At the r²SCAN+rVV10 with independent particles and HSE06's gap, where absorption reaches 1 per μm level, Ag₂BaSiSe₄ (I222, orthorhombic) (gap: HSE06, wavelength: 589, thickness: 500) (remark: by direct transitions alone, 1.36 eV above the indirect gap) shows a photon energy at which absorption reaches 1 per μm of 2.58 eV.

According to r2SCAN meta-GGA, FeTlF₆ (R-3, rhombohedral) has a formation energy of -2.3 eV/atom.

According to r2SCAN meta-GGA, Al₄Ni₂Co (P4/mmm, tetragonal) has a density of 5.18 g/cm³, an energy above competing phases of 110 meV/atom, a cohesive energy of 4.56 eV/atom and a states at Fermi level of 0.46 per eV per atom.

According to DFT (PBE), Fe₃Mn₃LiP₄ (P-6m2, hexagonal) has a density of 5.93 g/cm³, an energy above competing phases of 10 meV/atom, a cohesive energy of 4.41 eV/atom and a states at Fermi level of 0.65 per eV per atom.